First-principles data

| Compound | Space group | Method | Remark | Alloy formation enthalpy from the Cmcm parent compounds TiBr2I and TiCl2I [meV per atom] |
|---|---|---|---|---|
| TiBrClI | P2_1/m, No. 11 | N12 | doubtful: it includes the strain energy of another functional's geometry | -0.357 |